tungsten on the Sc sublattice at the Σ5 (210)[001] symmetric tilt grain boundary in L1₂-ordered Al3Sc, 0.89 solute atoms per nm²
functional: PBEsol
remark: not checked against measurements
segregation energy at the most favourable site relative to the corresponding bulk Al3Sc site, negative if bound: -0.40 eV